Within r2SCAN, an Nb atom occupying an Ta site in amorphous Ta50Si20N30 (site average) (remark: a learned potential made the glass) is found to have a Nb Bader charge of 1.14 e, a QTAIM atomic volume of Nb of 14.2 Å3, a magnetic moment of Nb of 0 μB and a nearest-neighbour distance from Nb of 2.13 Å.